First-principles data

According to DFT-LDA, a neutral Si vacancy (site 1 of 2) in Ge2Si (Pmn21) (24-atom cell, Ge-rich) (remark: doubtful: it includes the strain energy of another functional's geometry) has an energy of formation of 2.49 eV.
At the r2SCAN meta-GGA level, the (010) Mg2CdHg2S2Te3 surface (Cm, no. 8) (film thickness 4.4 Å) (remark: doubtful: it includes the strain energy of another functional's geometry) shows a specific surface energy of 0.24 J/m².
At the PBE+D3(BJ) level, bismuth replacing tellurium in Sn2S2SeTe (P3m1, no. 156) (-0.75% biaxial strain in the (0001) plane (indexed on the ordered cell), 1 in 4) shows a mean density of states in a window of roughly ±0.4 eV centred on EF of 0.278 states/eV per atom.
According to GGA-PBE, MgCdZn4O6 (P3m1) has a calculated largest Eg near the Fermi energy of 0.391 eV and a calculated gap between the highest occupied and lowest unoccupied levels of 0.391 eV.